Compound & Space group & Case & Functional & Remark & Surface energy per unit area [J m⁻²] \\
\hline
Zr2Rh2Au & P4/mbm & (100) surface, 3.7 Å film & optB86b-vdW & doubtful: it includes the strain energy of another functional's geometry & 2.04 \\